Relaxed structures from a DFT study of one H2O molecule in amorphous GeO2

They can include metastable forms, forms that only their symmetry keeps from distorting, and reference structures, such as a clean host or a free molecule. Many lattices were held, and may come from another functional. Learned potentials proposed many of the starting structures, and made any amorphous part.

A cell of the film with one added H2O (36 Ge, 2 H and 73 O atoms), relaxed in r2SCAN+rVV10:
111
Lattice="11.4426 -0.0676 -0.373 -0.0677 12.4195 0.459 -0.3731 0.459 12.6983" pbc="T T T"
O 5.972 0.099 -0.036
Ge 0.908 6.315 0.251
Ge 9.851 11.597 0.707
O 10.041 8.002 0.779
O 2.923 10.29 0.784
Ge 11.064 1.8 0.904
O 1.037 2.845 0.921
O 9.616 2.797 1.02
O 6.005 7.002 1.303
Ge 6.978 0.152 1.392
Ge 7.399 5.931 1.352
O 7.14 4.239 1.578
O 11.006 10.75 1.735
O 8.64 12.295 1.756
O 0.925 6.093 2.016
Ge 8.216 2.948 2.081
O 6.98 1.701 2.193
O 1.448 8.764 2.305
Ge 9.399 7.974 2.41
Ge 2.648 9.992 2.5
O 8.415 6.542 2.644
O 8.593 9.505 2.59
O -0.015 1.012 2.804
O 6.28 11.273 2.845
Ge 0.879 7.393 3.197
O 4.052 9.406 3.345
O 1.996 11.365 3.425
O 10.745 7.718 3.493
Ge 0.234 11.713 3.468
O 8.95 3.243 3.642
Ge 7.42 10.228 3.671
O 6.571 8.904 4.399
O 6.882 4.898 4.61
O 1.923 7.302 4.601
Ge 4.886 8.529 4.596
O 11.141 10.945 4.61
O 4.8 6.784 4.679
O 8.242 11.225 4.84
H 2.802 11.676 5.009
Ge 8.158 3.785 5.095
O 11.021 2.506 5.666
Ge 5.993 5.95 5.673
Ge 9.746 11.035 5.705
O 7.351 2.398 5.81
O 0.79 5.088 5.755
H 3.836 10.821 5.869
O 3.28 11.639 5.873
O 9.325 4.649 6.101
O 1.28 0.487 6.191
Ge 1.329 6.704 6.151
O 4.411 9.207 6.165
Ge 11.009 4.133 6.29
O 7.059 7.12 6.423
O -0.107 7.495 6.708
O 9.626 9.599 6.69
O 9.791 12.443 6.718
O 5.183 5.049 6.945
Ge -0.193 1.087 6.968
O 2.683 7.024 7.233
Ge 6.525 2.074 7.308
O 4.762 2.161 7.309
O 2.059 9.82 7.444
Ge 10.469 8.321 7.537
Ge 3.341 8.635 7.467
Ge 2.08 11.62 7.509
O 6.967 0.415 7.635
Ge 7.544 7.311 8.097
O 9.275 7.213 8.184
O 11.123 1.524 8.287
O 0.125 4.355 8.332
Ge 3.714 1.458 8.538
O 6.942 3.341 8.48
Ge 5.842 4.728 8.548
O 3.375 12.211 8.538
O 2.338 2.533 8.585
O 6.962 8.875 8.624
O 0.702 11.552 8.722
O 4.167 8.564 8.999
O 6.791 6.093 9.127
Ge 0.723 2.913 9.158
O -0.007 8.809 9.304
O 8.599 11.127 9.5
O 4.456 4.463 9.59
Ge 7.098 12.014 9.619
Ge 5.637 9.215 9.71
Ge 0.658 10.312 9.932
O 5.733 10.948 9.959
O 4.383 1.318 10.154
O 7.226 0.85 10.401
O 2.209 10.08 10.747
O 8.938 8.602 10.776
O 0.554 3.2 10.862
Ge 9.339 10.31 10.86
O 11.029 10.742 10.876
Ge 5.785 1.483 11.179
Ge 4.562 4.239 11.34
O 5.762 8.496 11.298
O 5.948 3.181 11.624
O 10.414 6.268 11.893
O 3.17 3.391 12.003
O 4.847 5.778 12.066
Ge 9.164 7.474 12.1
Ge 1.487 3.874 12.176
O 1.637 5.623 12.228
O 10.426 1.046 12.337
O 8.638 11.015 12.305
O 7.704 6.589 12.427
Ge 4.871 7.483 12.409
O 0.7 8.431 12.383
Ge 2.168 9.409 12.372
O 3.288 8.11 12.711

A cell of the film with one added H2O (36 Ge, 2 H and 73 O atoms), relaxed in r2SCAN+rVV10:
111
Lattice="11.4426 -0.0676 -0.373 -0.0677 12.4195 0.459 -0.3731 0.459 12.6983" pbc="T T T"
O 5.957 0.032 -0.004
O 3.625 7.564 0.178
Ge 9.785 11.53 0.748
O 0.953 2.803 0.806
O 3.053 10.332 0.82
Ge 11.001 1.751 0.863
O 9.993 7.903 0.896
O 9.562 2.757 1.024
O 6.041 6.992 1.335
Ge 6.946 0.088 1.442
Ge 7.4 5.876 1.394
O 7.082 4.19 1.631
O 11.015 10.707 1.695
O 8.617 12.25 1.834
O 1.116 6.035 1.906
Ge 8.171 2.898 2.097
O 1.591 8.75 2.088
O 6.939 1.649 2.224
O 8.53 9.469 2.467
Ge 2.704 10.045 2.524
Ge 9.367 7.919 2.593
O 8.444 6.418 2.685
O -0.029 0.982 2.762
O 6.251 11.211 2.888
Ge 1.017 7.389 3.012
O 4.055 9.336 3.335
O 10.923 7.641 3.373
O 1.98 11.351 3.432
Ge 0.239 11.682 3.429
Ge 7.406 10.12 3.648
O 8.926 3.203 3.652
O 6.536 8.762 4.298
O 1.998 7.46 4.487
O 11.044 10.873 4.511
Ge 4.848 8.501 4.623
O 6.864 4.875 4.678
O 4.755 6.743 4.746
O 9.007 8.114 4.749
O 8.135 11.052 4.933
Ge 8.17 3.779 5.106
H 9.842 7.764 5.133
H 8.237 7.708 5.209
O 0.726 5.357 5.637
Ge 9.717 11.116 5.643
Ge 5.964 5.937 5.723
O 9.806 0.318 5.844
O -0.103 2.747 5.797
O 7.43 2.39 5.877
Ge 1.273 6.968 6.018
O 9.38 4.631 6.078
O 1.237 0.353 6.198
Ge 11.104 4.241 6.175
O 4.55 9.166 6.219
Ge 11.235 1.178 6.32
O 7.124 7.076 6.431
O -0.192 7.776 6.572
O 9.904 10.057 7.026
O 5.2 5.097 7.054
O 2.064 10.036 7.132
O 2.54 7.247 7.2
Ge 6.619 2.071 7.38
O 4.859 2.209 7.359
Ge 3.309 8.818 7.396
Ge 10.537 8.531 7.575
O 7.018 0.401 7.7
Ge 1.918 11.657 7.776
O 11.07 1.612 8.025
Ge 7.545 7.374 8.126
O 9.282 7.442 8.128
O 0.253 4.397 8.21
O 3.455 12.251 8.341
Ge 3.779 1.457 8.518
O 2.347 2.45 8.514
O 7.033 3.356 8.535
Ge 5.926 4.733 8.619
O 6.808 8.876 8.617
Ge 0.731 2.902 9.023
O 3.967 8.819 9.01
O 0.765 11.59 9.094
O 6.914 6.095 9.153
O 0.199 8.782 9.29
O 4.53 4.48 9.647
O 8.566 11.054 9.569
Ge 5.508 9.243 9.736
Ge 7.096 11.988 9.688
O 4.391 1.253 10.146
O 5.712 10.956 10.054
Ge 0.673 10.228 10.182
O 7.223 0.846 10.446
O 0.52 3.092 10.733
O 8.894 8.517 10.849
O 2.234 10.069 10.952
Ge 9.25 10.227 10.954
O 10.947 10.631 11.029
Ge 5.762 1.434 11.226
O 5.626 8.397 11.26
Ge 4.538 4.202 11.392
O 5.906 3.126 11.691
O 3.117 3.311 11.931
O 10.384 6.21 11.913
O 1.582 5.538 12.037
Ge 1.427 3.79 12.062
O 4.771 5.71 12.195
Ge 9.14 7.411 12.206
O 10.316 0.986 12.32
O 0.71 8.363 12.306
O 8.52 10.972 12.359
O 7.682 6.491 12.456
Ge 4.831 7.431 12.483
Ge 2.164 9.362 12.575
Ge 0.552 6.697 12.846

A cell of the film with one added H2O (36 Ge, 2 H and 73 O atoms), relaxed in r2SCAN+rVV10:
111
Lattice="11.4426 -0.0676 -0.373 -0.0677 12.4195 0.459 -0.3731 0.459 12.6983" pbc="T T T"
O 5.978 0.104 0.048
O 3.594 7.544 0.262
O 9.968 8.04 0.63
Ge 9.869 11.515 0.645
O 2.941 10.395 0.724
Ge 11.078 1.69 0.899
O 1.061 2.709 0.879
O 9.679 2.754 1.067
O 6.056 7.017 1.334
Ge 7.096 0.153 1.413
Ge 7.438 5.936 1.375
O 11.023 10.642 1.637
H 4.147 12.08 1.55
O 7.211 4.242 1.657
O 8.73 12.266 1.754
O 0.929 6.084 1.953
O 1.774 8.746 2.01
Ge 8.296 2.954 2.136
O 7.073 1.686 2.231
Ge 9.465 8.031 2.309
Ge 2.809 10.225 2.494
O 3.937 11.889 2.488
O 8.544 6.562 2.59
O 8.633 9.539 2.6
O -0.006 0.872 2.772
O 6.39 11.285 2.901
H 4.814 11.612 2.877
Ge 1.02 7.507 2.984
O 10.904 7.904 3.277
O 4.11 9.327 3.261
Ge 0.139 11.549 3.471
O 8.999 3.227 3.715
Ge 7.414 10.09 3.724
O 1.784 11.018 3.683
O 6.55 8.676 4.191
O 1.957 7.466 4.471
O 10.785 10.845 4.507
Ge 4.848 8.456 4.553
O 6.951 4.945 4.65
O 4.76 6.705 4.721
Ge 8.18 3.795 5.146
O 8 10.942 5.125
O 0.682 5.377 5.696
Ge 6.014 5.971 5.708
Ge 9.612 11.144 5.76
O 9.728 0.362 5.905
O 7.344 2.425 5.859
O -0.081 2.746 5.875
Ge 1.226 7.006 6.011
O 4.552 9.168 6.134
O 1.148 0.291 6.224
O 9.363 4.568 6.202
Ge 11.101 4.242 6.251
Ge 11.199 1.173 6.377
O 7.069 7.166 6.438
O -0.208 7.879 6.49
O 5.273 5.046 7.006
O 2.076 10.04 7.081
O 9.855 10.066 7.111
O 2.54 7.257 7.153
Ge 3.323 8.823 7.326
Ge 6.571 2.094 7.38
O 4.812 2.224 7.381
Ge 10.515 8.506 7.539
O 6.963 0.421 7.707
Ge 1.9 11.627 7.785
O 11.058 1.576 8.092
Ge 7.539 7.394 8.111
O 9.279 7.406 8.11
O 0.25 4.378 8.286
O 3.44 12.251 8.32
Ge 3.757 1.437 8.536
O 2.327 2.426 8.577
O 7.005 3.334 8.572
Ge 5.939 4.75 8.608
O 6.819 8.891 8.654
O 3.97 8.848 8.946
Ge 0.713 2.875 9.086
O 6.925 6.104 9.15
O 0.807 11.529 9.145
O 0.191 8.725 9.253
O 8.563 11.103 9.53
O 4.533 4.532 9.64
Ge 5.483 9.246 9.732
Ge 7.073 11.998 9.684
O 5.706 10.956 10.079
O 4.391 1.218 10.163
Ge 0.701 10.127 10.187
O 7.223 0.832 10.473
O 8.848 8.51 10.704
O 0.516 3.065 10.8
Ge 9.239 10.215 10.876
O 2.223 9.907 10.993
O 10.94 10.564 11.003
Ge 5.768 1.459 11.218
O 5.558 8.396 11.258
Ge 4.548 4.234 11.379
O 5.917 3.15 11.669
O 3.15 3.301 11.918
O 10.332 6.151 11.88
Ge 9.11 7.392 12.038
Ge 1.458 3.745 12.111
O 1.566 5.494 12.141
O 4.761 5.711 12.242
O 10.414 0.985 12.286
O 0.646 8.288 12.306
O 8.533 10.976 12.299
O 7.649 6.528 12.406
Ge 4.787 7.442 12.507
Ge 2.071 9.307 12.678
Ge 0.483 6.647 12.879

A cell of the film with one added H2O (36 Ge, 2 H and 73 O atoms), relaxed in r2SCAN+rVV10:
111
Lattice="11.4426 -0.0676 -0.373 -0.0677 12.4195 0.459 -0.3731 0.459 12.6983" pbc="T T T"
O 5.994 -0.019 0.01
Ge 0.856 6.231 0.228
O 3.648 7.674 0.436
O 9.994 7.919 0.697
Ge 9.819 11.559 0.707
O 0.957 2.841 0.83
Ge 10.998 1.782 0.864
O 2.87 10.37 0.856
O 9.561 2.785 1.014
O 6.035 7.07 1.137
Ge 7.293 5.876 1.241
Ge 6.987 0.089 1.45
O 7.055 4.197 1.615
O 11.048 10.747 1.664
O 8.652 12.234 1.823
O 0.949 6.032 1.984
Ge 8.172 2.939 2.091
O 6.98 1.648 2.232
O 1.471 8.739 2.17
Ge 9.355 7.884 2.336
O 8.37 6.459 2.523
O 8.659 9.464 2.592
Ge 2.615 10.023 2.567
O -0.037 1.008 2.759
O 6.31 11.215 2.919
Ge 0.883 7.393 3.104
O 4.016 9.328 3.309
O 10.731 7.624 3.389
Ge 0.217 11.706 3.435
O 1.948 11.345 3.496
O 8.935 3.257 3.639
Ge 7.418 10.08 3.666
O 6.55 8.669 4.172
O 1.91 7.467 4.529
O 10.995 10.899 4.5
Ge 4.863 8.482 4.558
O 6.877 4.917 4.677
O 4.73 6.739 4.777
Ge 8.182 3.825 5.101
O 8.117 10.878 5.052
O 0.81 5.3 5.707
Ge 5.99 5.976 5.739
Ge 9.718 11.096 5.687
O -0.148 2.732 5.835
O 9.771 0.296 5.889
O 7.435 2.429 5.859
O 9.394 4.649 6.094
Ge 1.284 6.936 6.087
O 4.595 9.217 6.138
O 1.201 0.352 6.215
Ge 11.107 4.237 6.209
Ge 11.202 1.166 6.356
O 7.118 7.128 6.439
O -0.197 7.697 6.596
O 9.971 10.026 7.046
O 5.228 5.106 7.066
O 2.087 10.076 7.057
O 2.594 7.289 7.209
Ge 3.349 8.88 7.303
Ge 6.657 2.115 7.38
O 4.894 2.228 7.406
Ge 10.543 8.466 7.57
O 7.087 0.449 7.687
Ge 1.931 11.669 7.768
O 11.082 1.577 8.073
Ge 7.543 7.394 8.118
O 9.281 7.429 8.19
O 0.243 4.372 8.251
O 3.473 12.274 8.312
Ge 3.804 1.458 8.541
O 7.088 3.399 8.525
O 2.361 2.44 8.552
Ge 5.953 4.755 8.633
O 6.825 8.916 8.596
O 3.983 8.926 8.938
Ge 0.74 2.88 9.053
O 0.829 11.556 9.123
O 6.894 6.143 9.181
O 0.249 8.728 9.264
O 8.612 11.088 9.558
O 4.594 4.424 9.69
Ge 5.537 9.298 9.714
Ge 7.143 12.025 9.667
H 3.254 7.695 10.006
O 5.742 11.012 10.015
O 4.392 1.22 10.176
Ge 0.711 10.167 10.17
O 7.246 0.859 10.448
O 3.387 6.986 10.674
O 0.536 3.114 10.762
O 8.856 8.519 10.756
Ge 9.27 10.216 10.926
H 2.545 6.568 10.953
O 2.26 9.963 10.967
O 10.977 10.567 11.013
Ge 5.774 1.395 11.243
O 5.58 8.468 11.241
Ge 4.601 4.188 11.441
O 5.928 3.071 11.751
O 10.386 6.175 11.838
O 3.135 3.329 11.94
Ge 1.452 3.793 12.089
O 1.58 5.564 12.117
Ge 9.101 7.349 12.051
O 10.328 1.034 12.297
O 7.692 6.389 12.339
Ge 4.662 7.411 12.332
O 0.713 8.317 12.325
O 8.562 10.966 12.343
O 4.866 5.635 12.356
Ge 2.134 9.353 12.629

A cell of the film with one added H2O (36 Ge, 2 H and 73 O atoms), relaxed in r2SCAN+rVV10:
111
Lattice="11.4426 -0.0676 -0.373 -0.0677 12.4195 0.459 -0.3731 0.459 12.6983" pbc="T T T"
O 5.946 0.037 -0.036
Ge 9.838 11.686 0.687
O 9.976 8.008 0.837
Ge 11.011 1.896 0.87
O 0.956 2.98 0.858
O 2.794 10.373 0.949
O 9.533 2.852 1.011
O 6.173 7.116 1.149
Ge 7.422 5.887 1.319
Ge 6.97 0.1 1.406
O 7.05 4.223 1.626
O 11.024 10.893 1.688
O 8.638 12.339 1.785
O 1.284 6.189 1.868
Ge 8.136 2.922 2.082
O 6.894 1.665 2.169
Ge 9.432 7.838 2.502
O 1.122 8.942 2.534
Ge 2.468 10.027 2.633
O 8.332 6.491 2.689
O -0.045 1.125 2.769
O 6.333 11.124 2.75
O 8.831 9.425 2.91
Ge 0.957 7.336 3.148
O 3.898 9.232 3.259
O 10.777 7.234 3.442
O 1.942 11.461 3.504
Ge 0.204 11.821 3.471
O 8.884 3.147 3.653
Ge 7.423 10.113 3.701
O 6.49 8.759 4.222
Ge 4.797 8.477 4.538
O 6.791 4.779 4.613
O 1.997 7.296 4.564
O 10.977 11.047 4.559
O 4.763 6.72 4.665
O 8.05 11.142 4.968
Ge 8.102 3.722 5.098
O 11.201 2.632 5.541
Ge 5.98 5.927 5.643
Ge 9.639 11.143 5.698
O 7.339 2.327 5.849
O 0.663 5.287 5.759
O 9.753 0.246 6.094
O 9.26 4.57 6.131
Ge 1.255 6.888 6.107
O 4.51 9.144 6.137
O 1.222 0.414 6.244
Ge 10.986 4.209 6.265
O 7.195 7.011 6.306
Ge 11.195 1.144 6.461
O -0.107 7.881 6.539
O 9.677 9.879 6.908
O 5.195 5.101 6.988
O 2.072 10.029 7.104
Ge 6.503 2.048 7.342
O 4.742 2.183 7.332
O 2.557 7.201 7.25
Ge 3.301 8.792 7.345
Ge 10.517 8.485 7.539
O 6.878 0.368 7.676
Ge 1.861 11.632 7.765
Ge 7.621 7.283 7.981
O 9.349 7.31 8.118
O 11.081 1.585 8.172
O 0.126 4.396 8.3
O 6.913 8.836 8.415
O 3.351 12.236 8.438
Ge 3.695 1.462 8.54
O 6.927 3.301 8.521
O 2.321 2.524 8.633
Ge 5.895 4.744 8.562
O 4.029 8.815 8.932
O 0.581 11.508 8.954
Ge 0.684 2.941 9.126
O 6.942 6.068 9.062
O 0.103 8.778 9.323
O 8.566 11.087 9.546
O 4.516 4.544 9.631
Ge 5.634 9.12 9.552
Ge 7.08 11.985 9.65
O 5.769 10.833 10.013
O 4.391 1.192 10.137
Ge 0.61 10.239 10.164
O 7.203 0.815 10.433
O 0.497 3.222 10.825
O 2.248 10.268 10.778
O 8.858 8.583 10.852
O 5.803 8.174 11.005
Ge 9.238 10.288 10.957
O 10.927 10.702 11.024
Ge 5.759 1.465 11.192
Ge 4.541 4.241 11.371
H 4.845 10.738 11.421
O 5.903 3.142 11.652
O 10.618 6.437 11.834
O 3.112 3.378 11.931
O 1.72 5.681 12.047
Ge 1.445 3.948 12.11
Ge 9.236 7.443 12.148
O 4.889 5.697 12.226
O 10.339 1.163 12.283
Ge 4.926 7.445 12.329
O 4.457 10.424 12.275
O 0.935 8.644 12.387
Ge 2.514 9.585 12.389
O 8.545 11.072 12.364
O 7.898 6.375 12.464
O 3.324 8.024 12.62
Ge 0.775 6.956 12.817
H 4.496 11.186 12.886

A cell of the film with one added H2O (36 Ge, 2 H and 73 O atoms), relaxed in r2SCAN+rVV10:
111
Lattice="11.4426 -0.0676 -0.373 -0.0677 12.4195 0.459 -0.3731 0.459 12.6983" pbc="T T T"
O 3.594 7.456 0.236
O 5.88 -0.006 0.333
O 0.943 2.755 0.741
O 9.985 7.882 0.653
Ge 9.773 11.496 0.715
Ge 11 1.713 0.831
O 3.225 10.253 0.85
O 9.598 2.747 1.073
O 6.076 6.982 1.319
Ge 7.402 5.833 1.404
Ge 7.014 0.082 1.63
O 11.065 10.678 1.607
O 7.127 4.159 1.726
O 0.942 6.039 1.846
O 8.67 12.188 1.884
O 1.697 8.719 1.972
Ge 8.252 2.897 2.198
Ge 9.414 7.925 2.31
O 7.091 1.615 2.459
O 8.495 6.467 2.63
O 8.626 9.454 2.57
Ge 2.816 9.997 2.553
O 0.036 0.935 2.704
Ge 0.961 7.412 2.927
O 6.394 11.237 3.179
O 10.872 7.797 3.262
O 4.132 9.253 3.363
O 2.027 11.297 3.392
Ge 0.281 11.634 3.358
O 9.021 3.279 3.725
Ge 7.49 10.023 3.784
O 6.614 8.612 4.269
O 1.95 7.501 4.379
O 11.102 10.836 4.442
Ge 4.932 8.433 4.67
O 6.83 4.759 4.791
O 4.793 6.689 4.836
Ge 8.192 3.726 5.191
O 8.284 10.636 5.207
O 9.875 0.398 5.633
O 0.65 5.446 5.55
O 0.019 2.816 5.744
Ge 9.879 11.123 5.669
Ge 6.04 5.927 5.818
Ge 1.214 7.05 5.927
O 7.559 2.28 5.95
Ge 11.118 4.291 6.135
O 1.272 0.345 6.228
O 9.383 4.589 6.168
O 4.587 9.167 6.225
O 7.256 7.041 6.432
O -0.2 7.932 6.448
Ge -0.162 1.306 6.602
O 4.844 2.242 7.052
O 2.508 7.279 7.084
O 2.132 10.109 7.13
O 10.267 10.266 7.146
O 5.256 5.219 7.219
Ge 6.575 2.065 7.379
Ge 3.304 8.817 7.366
Ge 10.664 8.608 7.536
O 6.872 0.403 7.837
O 11.096 1.64 7.938
Ge 1.949 11.692 7.851
Ge 7.649 7.376 8.109
O 0.276 4.465 8.164
O 9.365 7.631 8.155
Ge 3.815 1.635 8.347
O 2.365 2.596 8.429
O 7.046 3.332 8.522
O 3.454 12.343 8.463
O 6.73 8.787 8.588
Ge 6.07 4.782 8.723
Ge 0.729 2.953 8.949
O 3.883 8.74 9.007
O 7.212 6.049 9.184
O 0.379 8.747 9.235
O 0.876 11.61 9.227
O 8.406 11.038 9.602
Ge 5.445 9.091 9.727
O 4.817 1.749 9.755
O 4.718 4.688 9.824
Ge 6.911 11.937 9.794
O 5.557 10.811 10.068
Ge 0.704 10.175 10.21
O 0.451 3.087 10.656
O 6.971 0.529 10.76
O 8.737 8.471 10.752
Ge 9.162 10.173 10.914
O 10.868 10.527 10.963
H 3.678 11.917 10.956
O 2.219 10.079 11.098
O 5.543 8.162 11.207
Ge 5.443 1.201 11.381
Ge 4.563 4.098 11.474
O 10.343 6.152 11.743
O 3.048 3.225 11.772
O 3.766 12.452 11.769
O 5.732 2.884 11.94
Ge 1.39 3.742 11.982
O 1.56 5.49 12.024
Ge 9.059 7.305 12.026
O 0.692 8.3 12.25
O 10.265 0.969 12.279
O 7.662 6.363 12.444
O 8.526 10.854 12.399
O 4.687 5.537 12.456
Ge 4.779 7.283 12.518
H 3.569 11.856 12.547
Ge 2.136 9.263 12.679
Ge 0.481 6.638 12.766

A cell of the film (36 Ge and 72 O atoms), relaxed in r2SCAN+rVV10:
108
Lattice="11.4426 -0.0676 -0.373 -0.0677 12.4195 0.459 -0.3731 0.459 12.6983" pbc="T T T"
O 5.961 0.059 -0.021
Ge 0.887 6.267 0.204
O 10.013 7.975 0.716
Ge 9.806 11.552 0.727
O 3.021 10.298 0.834
Ge 11.016 1.758 0.882
O 0.978 2.806 0.861
O 9.575 2.766 1.021
O 6.052 7.018 1.311
Ge 6.958 0.112 1.416
Ge 7.404 5.899 1.37
O 7.112 4.218 1.637
O 11.007 10.714 1.704
O 8.625 12.267 1.801
O 0.907 6.077 1.974
Ge 8.189 2.912 2.099
O 6.95 1.668 2.207
O 1.547 8.737 2.174
Ge 9.407 7.968 2.363
Ge 2.695 10.009 2.546
O 8.466 6.511 2.625
O 8.602 9.498 2.554
O -0.037 0.977 2.776
O 6.266 11.225 2.858
Ge 0.909 7.419 3.11
O 4.074 9.333 3.344
O 10.787 7.77 3.413
O 1.989 11.35 3.422
Ge 0.248 11.68 3.44
O 8.945 3.203 3.653
Ge 7.407 10.157 3.656
O 6.598 8.772 4.3
O 1.927 7.425 4.541
Ge 4.904 8.502 4.619
O 11.085 10.904 4.551
O 6.9 4.891 4.651
O 4.799 6.749 4.723
O 8.179 11.103 4.899
Ge 8.19 3.791 5.107
O 11.257 2.618 5.498
O 0.82 5.24 5.693
Ge 6.016 5.956 5.711
Ge 9.738 11.076 5.672
O 7.427 2.407 5.871
O 9.834 0.197 6.03
O 9.392 4.633 6.089
Ge 1.299 6.873 6.093
O 1.27 0.381 6.227
Ge 11.102 4.208 6.214
O 4.595 9.164 6.214
O 7.139 7.091 6.44
O -0.19 7.598 6.629
Ge -0.197 1.198 6.791
O 9.759 9.832 6.899
O 5.216 5.08 7.008
O 2.105 10.023 7.089
O 2.607 7.215 7.213
O 4.819 2.208 7.323
Ge 6.582 2.096 7.357
Ge 3.346 8.804 7.378
Ge 10.501 8.397 7.555
O 6.974 0.424 7.683
Ge 1.941 11.632 7.758
O 11.103 1.572 8.125
Ge 7.538 7.36 8.125
O 9.274 7.349 8.23
O 0.218 4.381 8.261
O 3.448 12.239 8.386
Ge 3.766 1.465 8.513
O 2.343 2.468 8.55
O 6.984 3.358 8.539
Ge 5.889 4.75 8.601
O 6.833 8.886 8.613
O 3.985 8.844 9
O 0.727 11.524 9.021
Ge 0.731 2.907 9.083
O 6.848 6.115 9.169
O 0.173 8.742 9.257
O 8.579 11.111 9.54
O 4.491 4.487 9.63
Ge 5.531 9.26 9.72
Ge 7.093 12.021 9.667
O 4.403 1.277 10.135
Ge 0.651 10.185 10.136
O 5.732 10.97 10.058
O 7.237 0.866 10.438
O 0.531 3.143 10.79
O 8.838 8.55 10.766
O 2.216 10.061 10.913
Ge 9.238 10.253 10.914
O 10.943 10.608 10.995
Ge 5.774 1.46 11.208
O 5.638 8.432 11.258
Ge 4.543 4.22 11.376
O 5.916 3.152 11.672
O 10.392 6.229 11.838
O 3.132 3.341 11.959
Ge 1.446 3.819 12.123
Ge 9.122 7.406 12.071
O 1.601 5.567 12.174
O 4.804 5.729 12.172
O 10.352 1.005 12.319
O 0.708 8.378 12.339
O 8.539 10.984 12.345
O 7.684 6.499 12.426
Ge 4.838 7.449 12.459
Ge 2.173 9.365 12.535
O 3.258 8.03 12.854

A cell of the film with one added H2O (36 Ge, 2 H and 73 O atoms), relaxed in r2SCAN+rVV10:
111
Lattice="11.9924 -0.0531 -0.4534 -0.0619 13.0124 -0.0189 -0.4539 0.0146 11.75" pbc="T T T"
Ge 10.592 12.707 -0.359
O 10.2 2.919 -0.321
Ge 7.823 6.164 -0.233
Ge 1.179 11.472 0.117
O 6.128 6.325 0.232
O 6.084 2.377 0.393
Ge 11.752 3.303 0.416
H 3.953 4.966 0.391
O 9.098 12.559 0.522
O 4.637 12.848 0.547
O 11.706 0.752 0.642
O 11.648 5.08 0.613
Ge 8.314 11.034 0.913
O 8.773 5.481 1.049
O 4.608 10.044 0.967
Ge 5.211 11.559 1.593
Ge 10.393 5.737 1.674
O 9.553 10.098 1.731
O 4.156 4.199 1.805
Ge 5.561 3.067 1.897
O 6.932 11.442 1.913
O 1.275 11.713 1.86
O 10.571 7.452 1.987
O 2.501 1.172 2.13
Ge 0.923 0.374 2.304
O 0.02 2.807 2.54
O 6.867 4.09 2.451
Ge 9.53 8.659 2.729
O 7.811 8.304 2.88
O 5.109 1.845 3.088
O 4.426 12.056 3.084
Ge 3.807 0.673 3.233
O 10.486 4.868 3.211
Ge 3.695 4.767 3.424
Ge 11.185 3.278 3.543
O 3.096 6.411 3.493
O 5.239 8.12 3.904
O 0.361 0.459 3.959
O 2.58 3.556 4.003
O 9.868 2.239 4.076
Ge 6.763 4.622 4.135
Ge 6.918 7.827 4.322
O 10.201 9.037 4.3
O 5.058 4.689 4.517
O 7.476 6.161 4.562
Ge 3.806 7.485 4.716
O 1.5 11.158 4.808
O 3.095 0.622 4.853
O 7.429 3.292 5.009
O 2.522 8.603 5.127
Ge 1.458 12.869 5.129
O 0.23 3.223 5.408
Ge 9.045 2.853 5.494
Ge 1.898 3.682 5.612
O 11.702 6.861 5.616
O 7.31 8.808 5.725
Ge 10.913 8.427 5.768
O 2.033 5.37 6.033
Ge 1.766 9.92 6.013
O 9.943 4.237 6.128
O 4.416 6.713 6.179
O 0.989 0.371 6.728
O 0.205 9.555 6.724
O 8.65 1.744 6.794
O 2.639 2.767 6.891
Ge 0.985 6.282 7.095
O 9.746 8.282 7.062
Ge 8.003 8.347 7.272
O 2.607 10.753 7.295
O 5.875 1.477 7.351
O 7.084 4.103 7.527
O 4.621 8.895 7.715
Ge 2.005 1.373 7.752
Ge 7.311 2.372 7.777
Ge 10.58 4.492 7.751
O 7.156 6.88 7.764
Ge 3.901 7.289 7.75
O 5.299 11.652 7.806
O 2.11 7.408 7.861
O 0.218 5.19 8.248
Ge 4.063 10.464 8.224
Ge 5.067 0.287 8.345
O 3.331 0.43 8.372
Ge 7.733 5.407 8.501
O 9.487 5.59 8.563
O 7.71 9.439 8.613
O 10.597 3.007 8.668
O 1.058 1.907 9.109
O 4.478 6.3 9.062
O 7.849 2.238 9.444
Ge 9.553 2.225 9.829
O 10.071 0.555 9.889
O 3.763 10.71 9.928
O 5.624 0.58 9.982
O 7.226 5.099 10.139
Ge 7.169 8.966 10.224
O 5.502 8.491 10.331
Ge 4.559 6.959 10.729
Ge 1.524 1.651 10.782
O 3.216 2.101 10.914
H 2.456 5.508 11.046
O 8.137 7.683 10.975
O 10.999 11.237 11.041
O 1.315 12.942 11.046
O 3.126 7.938 11.104
O 7.333 10.459 11.112
O 3.398 5.374 11.23
Ge 4.66 1.191 11.291
Ge 3.249 9.677 11.255
O 1.534 10.039 11.419
O 0.709 2.956 11.659
